Simulation summary

r²SCAN predicts that a Zn atom (bonded to 3 O; to 4 O without the defect; 2.38 Å from the defect) at interstitial H (charge -1; as a hydroxyl; nearest metals Zn at 2.4 Å, Ga at 2.4 Å, Zn at 2.5 Å, In at 2.7 Å and In at 2.8 Å) in a-InGaZnO₄ (remark: such values missed their lab check; a learned potential made the glass; metals trap two of the electrons, and in HSE06 such forms are almost never as stable as charge +1) has a ⁶⁷Zn quadrupole coupling C_Q (eQV_zz/h) of 48.2 MHz and a ηQ of 0.65.